First-principles data

Q: What does rev-vdW-DF2 give for the band of the wag of BH2 bonded to Si (one mode per cell) at the reacting site after the step BH3(g) → BH2* + H* (at two neighbouring top atoms (bare Si and bare Si)) on otherwise H-passivated (111) surface of Si (slab model with a cell area of 1.2 nm²) (remark: the product may have lower forms)?
A: The ν̃_harm is 846 cm^-1.

Q: What does PBEsol at r2SCAN's lattice give for Si incorporated on the Hf sublattice complexed with Ta incorporated on the Hf sublattice in baddeleyite-type hafnium dioxide (charge 0, C1 symmetry, local vibrational mode: the highest of 2, mainly a stretch of O-Si) (remark: its lab check passed, but had no case like this)?
A: The ν_harm is 819 cm^-1.